Computed values

compound; space group; method; unit-cell parameter a [Å]; length of lattice vector b [Å]; cell length c [Å]; volumetric mass density [g cm⁻³]; mean NN distance [Å]; minimum distance from W to its nearest neighbors [Å]
WMo; Ama2; DFT (r2SCAN); 5.034; 7.146; 7.148; 14.45; 2.596; 2.526